Calculated properties

- NiO (nickel oxide), ultrathin sheet, both in-plane lattice constants changed by +1.5%: HSE03 (remark: doubtful: this k-mesh is coarse for a metal) E_vac − E_F 4.82 eV
- TiSTe, ultrathin sheet, ε_xx = +3%, other strain components zero, x ∥ shortest lattice vector: r2SCAN meta-GGA (remark: doubtful) E_vac − E_F 5.01 eV
- GeSSe, sheet: DFT (PBEsol) (remark: doubtful) E_vac − E_F 5.87 eV
- TaSnS4, sheet: r2SCAN meta-GGA E_vac − E_F 5.60 eV